DFT results

Within r2SCAN+D3(BJ), ordered BeSe₀.₅Te₀.₅ in I4̄2d, #122 is found to have a volume per atom of 19.4 Å^3/atom.

NbS₂F₂ in P1̄, #2 (at 1 GPa) was studied in r2SCAN+D3(BJ), where its volume per atom equals 16.1 Å^3/atom.

Ni2AuSn2 in P3m1 (at 12 GPa) was studied in DFT-r2SCAN, where its volume per atom equals 15.7 Å^3/atom.

Within PET-OMat-S (machine-learned potential), MgGeAsP in I2₁2₁2₁, #24 is found to have a volume per atom of 24.0 Å^3/atom.